First-principles data

crystal; functional; segregation energy with respect to a bulk site [eV]; change in electron Schottky barrier height [eV]
Ga for Si in the film (site 13, with 4 Ti, 2 Ge and 1 Si as neighbours) at a contact of amorphous Ti0.33(Si,Ge)0.67 on Si0.5Ge0.5, sample 4; HSE06 + spin-orbit coupling; -0.787; -0.00774